Computed values

Formula & Symmetry & Case & Theory & Result & experiment \\
\hline
silicon (Si) & - & substitutional selenium impurity paired with a substitutional gold impurity & HSE & transition level above valence band (+2/+1) 0.01 eV; transition level below conduction band (+2/+1) 1.13 eV; transition level above valence band (+1/0) 0.52 eV; transition level below conduction band (+1/0) 0.62 eV; transition level above valence band (0/-1) 0.96 eV; transition level below conduction band (0/-1) 0.18 eV & - \\
YZnPO & #166 & zinc vacancy & HSE & transition level above valence band (0/-1) 0.02 eV; transition level below conduction band (0/-1) 2.02 eV; transition level above valence band (-1/-2) 0.09 eV; transition level below conduction band (-1/-2) 1.95 eV & - \\
beta-vanadium pentoxide & - & - & r2SCAN+rVV10 & energy above hull 16 meV/atom; cohesive energy 5.94 eV/atom; density 3.87 g/cm³ & V2O5 (Pmmn): cohesive energy 5.56 eV per atom; V2O5 (rhombic, Pmmn): density 3.357 g/cm³ (291 K) \\
SrPt2Ge2 & #129 & (001) facet, terminated by Ge over 2 Pt & r²SCAN & work function 4.66 eV & - \\